Simulation summary

Calculations on a neutral Si antisite on the Ti site in O6 Si2 Ti1 (C2) (relative to the pure elements, supercell of 36 atoms) with PBE yield a formation energy of 0.93 eV.

Calculations on a neutral Sr-site vacancy in fluorite-type SrF2 (24-atom simulation cell, F-rich chemical potentials) with PBEsol (remark: doubtful: it includes the strain energy of another functional's geometry) yield a formation energy of 2.33 eV.

With LDA, we obtain for a neutral Ga antisite on the Te site in ordered In0.75Ga0.25Te0.25Se0.75 (P3m1) (relative to the pure elements, supercell of 32 atoms) (remark: doubtful: it includes the strain energy of another functional's geometry) a formation energy of 2.00 eV.

With PBE+D2, we obtain for a neutral Al-on-Sc antisite (site 1 of 2) in Sc3Al2N5 (C2/m) (30-atom cell, from the pure elements) (remark: doubtful: it includes the strain energy of another functional's geometry) a formation energy of 1.44 eV.

Calculations on a neutral S antisite on the Se site in La2 S1 Se2 (P-6m2) (relative to the pure elements, supercell of 35 atoms) with MACE-MPA-0 (machine-learned potential) yield a formation energy of -0.11 eV.

Calculations on a neutral Sn antisite on the Se site (next to 3 Sn) in Se2 Sn1 Zn1 (R3m) (relative to the pure elements, supercell of 28 atoms) with PBE+D3(BJ) yield a formation energy of 1.36 eV.

Calculations on a neutral W-on-Mo antisite (site 2 of 2) in WMo3Te8 (P-6m2) (36-atom cell, from the pure elements) with r2SCAN (remark: doubtful: it includes the strain energy of another functional's geometry) yield a formation energy of 0.65 eV.

Calculations on a neutral N-site vacancy in Hf1 N1 (P6_3/mmc) (36-atom simulation cell, N-rich chemical potentials) with PBEsol yield a formation energy of 3.83 eV.

Calculations on a neutral As-site vacancy in zinc blende InAs (32-atom simulation cell, In-rich chemical potentials) with PBE yield a formation energy of 2.07 eV.

With PBE, we obtain for a neutral Sc-site vacancy in rock salt ScN (32-atom simulation cell, N-rich chemical potentials) a formation energy of 5.36 eV.

With PET-OMat-S (machine-learned potential), we obtain for a neutral Ta vacancy in TaNbO5 (Pmc21) (28-atom cell, from the pure elements) a formation energy of 17.60 eV.

With PBE, we obtain for a neutral Ge-on-Si antisite (site 2 of 2) in Pd6GeSi2 (P3) (27-atom cell, from the pure elements) a formation energy of 0.64 eV.

With PET-OMat-S (machine-learned potential), we obtain for a neutral Te vacancy (site 3 of 6) in a sheet of Mo4SSeTe6 (24-atom cell, from the pure elements) a formation energy of 1.55 eV.

With PBE, we obtain for a neutral In-site vacancy in ordered ScIn0.5Ga0.5O3 (R3) (relative to the pure elements, supercell of 40 atoms) (remark: doubtful: it includes the strain energy of another functional's geometry) a formation energy of 7.64 eV.

With SevenNet-l3i5 (machine-learned potential), we obtain for a neutral S-site vacancy in ordered Hf0.5Ti0.5S0.5Se1.5 (P3m1) (relative to the pure elements, supercell of 24 atoms) (remark: doubtful: it includes the strain energy of another functional's geometry) a formation energy of 3.36 eV.

With LDA, we obtain for a neutral As-site vacancy (8-fold site) in As2 Zr1 (Pnma) (24-atom simulation cell, As-rich chemical potentials) a formation energy of 1.40 eV.

With SevenNet-l3i5 (machine-learned potential), we obtain for a neutral F-site vacancy (next to 3 Ca and 1 Cd) in Ca1 Cd1 F4 (R-3m) (relative to the pure elements, supercell of 24 atoms) a formation energy of 5.23 eV.

With PBEsol, we obtain for a neutral Sr-site vacancy in Cu2 O3 Sr1 (Cmmm) (relative to the pure elements, supercell of 36 atoms) a formation energy of 5.97 eV.

With PBEsol, we obtain for a neutral Fe-site vacancy (site 1 of 2) in L12 Fe3Pt (Pm-3m) (32-atom simulation cell, Fe-rich chemical potentials) a formation energy of 1.60 eV.

With PBE, we obtain for a neutral Al antisite on the Y site in Al2 La1 O6 Y1 (R32) (relative to the pure elements, supercell of 40 atoms) (remark: doubtful: it includes the strain energy of another functional's geometry) a formation energy of 4.01 eV.

With PBEsol, we obtain for a neutral N-site vacancy (next to 2 Hf and 2 Sn) in Hf3 N8 Sn3 (R-3m) (relative to the pure elements, supercell of 28 atoms) a formation energy of 1.65 eV.

With MACE-MPA-0 (machine-learned potential), we obtain for a neutral La-site vacancy in B1 LaAs (54-atom simulation cell, As-rich chemical potentials) a formation energy of 2.78 eV.

With rVV10, we obtain for a neutral P-site vacancy in B1 P1 (P6_3/mmc) (48-atom simulation cell, P-rich chemical potentials) a formation energy of 6.39 eV.

Calculations on a neutral Co-site vacancy (site 1 of 2) in Co3 Ni1 Si8 (Cmmm) (relative to the pure elements, supercell of 24 atoms) with MACE-MPA-0 (machine-learned potential) yield a formation energy of 2.98 eV.

With r2SCAN, we obtain for a neutral Si-site vacancy in Ge1 O6 Si2 (C2) (relative to the pure elements, supercell of 36 atoms) (remark: doubtful: it includes the strain energy of another functional's geometry) a formation energy of 16.52 eV.

Calculations on a neutral Ta-site vacancy in ordered Ta0.5Nb0.5S1.5Se0.5 (P3m1) (relative to the pure elements, supercell of 24 atoms) with PBE+D3(BJ) yield a formation energy of 4.24 eV.

Calculations on a neutral O-site vacancy (site 4 of 5) in O2 Si1 (C2) (36-atom simulation cell, O-rich chemical potentials) with PBEsol yield a formation energy of 5.82 eV.

With vdW-DF-C09, we obtain for a neutral Al antisite on the In site (site 1 of 3) in ordered In1.5Al0.5O3 (R3) (relative to the pure elements, supercell of 40 atoms) (remark: doubtful: it includes the strain energy of another functional's geometry) a formation energy of -3.06 eV.

With PET-OMAD-S+D3(BJ) (machine-learned potential), we obtain for a neutral Te vacancy (site 1 of 6) in BiSb3Te6 (Cm) (30-atom cell, from the pure elements) a formation energy of 1.47 eV.

Calculations on a neutral Cu-on-Li antisite (site 2 of 2) in Li2CuMoWO8 (P1) (26-atom cell, from the pure elements) with r2SCAN+rVV10 (remark: doubtful: it includes the strain energy of another functional's geometry) yield a formation energy of 3.22 eV.

Calculations on a neutral S-site vacancy in 2H-ZnS (36-atom simulation cell, Zn-rich chemical potentials) with PBE (remark: doubtful: it includes the strain energy of another functional's geometry) yield a formation energy of 1.53 eV.

With PBE, we obtain for a neutral Nb-site vacancy in C1 N1 Nb1 Ti1 (R3m) (relative to the pure elements, supercell of 28 atoms) a formation energy of 3.28 eV.